Computed values

non-crystalline InGaZnO4, O atom (neighbours Ga at 1.86 Å (which has 5 O), In at 2.09 Å (5 O), In at 2.12 Å (5 O); 3.39 Å from the defect) at an O vacancy holding one H (charge -1; as H on metal; the missing O was bonded to 3 In and 1 Zn; nearest metals Zn at 1.6 Å, In at 2.0 Å, In at 2.3 Å, In at 2.5 Å and Ga at 3.6 Å) by HSE06 on r2SCAN geometries (remark: such values missed their lab check; a learned potential made the glass; metals trap two of the electrons, and in HSE06 such forms are almost never as stable as charge +1; the sign means little, as η is near 1) → quadrupole coupling C_Q of ¹⁷O 3.93 MHz, field-gradient asymmetry η 1
a-In–Ga–Zn–O with cation ratio In:Ga:Zn = 4:2:3, O atom (bonded to 2 In and 1 Ga; 3.41 Å from the defect) at an O vacancy holding one H (charge +1; as H on metal; the missing O was bonded to 3 In; nearest metals In at 2.0 Å, In at 2.5 Å, Zn at 2.8 Å, In at 2.9 Å and In at 3.3 Å) by r2SCAN (remark: such values missed their lab check; a learned potential made the glass) → quadrupole coupling C_Q of ¹⁷O 3.32 MHz, field-gradient asymmetry η 0.20
amorphous indium-gallium oxide (2:1 In:Ga), O atom (bonded to 4 In at 2.12 to 2.33 Å), sample 1, generated by quenching, no defect introduced by r2SCAN (remark: such values missed their lab check; a learned potential made the glass; the sign means little, as η is near 1) → quadrupole coupling C_Q of ¹⁷O -1.52 MHz, field-gradient asymmetry η 0.99
amorphous In-Ga oxide (In:Ga = 1:2), O atom (neighbours Ga at 1.85 Å (which has 4 O), Ga at 1.98 Å (5 O), In at 2.13 Å (5 O); 3.13 Å from the defect) at an O vacancy (charge 0; the missing O was bonded to 4 In; nearest metals In at 1.9 Å, In at 2.1 Å, In at 2.2 Å, Ga at 3.3 Å and In at 3.6 Å) by HSE06 on r2SCAN geometries (remark: such values missed their lab check; a learned potential made the glass) → quadrupole coupling C_Q of ¹⁷O 3.67 MHz, field-gradient asymmetry η 0.19
amorphous gallium-zinc oxide (1:2 Ga:Zn), O atom (neighbours Ga at 1.82 Å (which has 4 O), Zn at 1.92 Å (4 O), Zn at 1.93 Å (4 O); 2.99 Å from the defect) at an O vacancy (charge 0; the missing O was bonded to 4 Zn; nearest metals Zn at 1.5 Å, Zn at 1.5 Å, Zn at 1.8 Å, Ga at 2.9 Å and Zn at 3.0 Å) by LAK on r2SCAN geometries (remark: such values missed their lab check; a learned potential made the glass) → quadrupole coupling C_Q of ¹⁷O 3.96 MHz, field-gradient asymmetry η 0.80
amorphous In-Ga-Zn oxide (In:Ga:Zn = 3:1:2), O atom (bonded to 2 In and 2 Zn; 3.37 Å from the defect) at interstitial H (charge -1; as a hydroxyl; nearest metals Zn at 2.4 Å, Zn at 2.4 Å, Zn at 2.6 Å, In at 2.6 Å and In at 2.7 Å) by r2SCAN (remark: such values missed their lab check; a learned potential made the glass; it may ionize in a larger cell; metals trap two of the electrons, and in HSE06 such forms are almost never as stable as charge +1) → quadrupole coupling C_Q of ¹⁷O 3.07 MHz, field-gradient asymmetry η 0.82
a-In–Ga–Zn–O with cation ratio In:Ga:Zn = 2:1:1, O atom (bonded to 1 In, 1 Ga and 1 Zn; to 2 In, 1 Ga and 1 Zn without the defect; 2.71 Å from the defect) at interstitial H (charge -1; as a hydroxyl; nearest metals In at 2.7 Å, In at 2.8 Å, In at 2.9 Å, Ga at 2.9 Å and Ga at 2.9 Å) by LAK on r2SCAN geometries (remark: such values missed their lab check; a learned potential made the glass; metals trap two of the electrons, and in HSE06 such forms are almost never as stable as charge +1; includes a lasting rearrangement of the glass) → quadrupole coupling C_Q of ¹⁷O -3.94 MHz
amorphous indium-zinc oxide (1:3 In:Zn), O atom (bonded to 4 Zn; 2.92 Å from the defect) at interstitial H (charge -1; as H on metal; nearest metals Zn at 1.7 Å, Zn at 1.7 Å, Zn at 2.5 Å, Zn at 2.7 Å and Zn at 2.8 Å) by r2SCAN (remark: such values missed their lab check; a learned potential made the glass; usually not the lowest form at this charge) → quadrupole coupling C_Q of ¹⁷O 3.20 MHz, field-gradient asymmetry η 0.52